Compound & Symmetry & Functional & Conduction-band effective mass [m0] \\
\hline
trigonal CaAl$_{2}$C$_{2}$ & P-3m1, #164 & DFT-r2SCAN & 0.40 \\
monoclinic PuTaO$_{4}$ & P2/c, #13 & DFT-r2SCAN & 11.00 \\
trigonal NaPtIO$_{6}$ & P-31c, #163 & DFT-r2SCAN & 3.00 \\
monoclinic Ag$_{3}$VCl$_{7}$ & Cm, #8 & r2SCAN+U+rVV10 & 4.60 \\
monoclinic PbO$_{2}$ (lead dioxide) & P2$_{1}$/m, #11 & r2SCAN+rVV10 & 10.00 \\
Ca3Mn2Ge3O12 & I41/a & r2SCAN+U & 13.00 \\
monoclinic Dy$_{4}$Si$_{3}$S$_{12}$ & P2$_{1}$/c, #14 & DFT-r2SCAN & 2.60 \\
triclinic (C$_{4}$N$_{2}$S$_{6}$F$_{4}$)(AsF$_{6}$)$_{2}$ & P-1, #2 & r2SCAN+rVV10 & 3.80 \\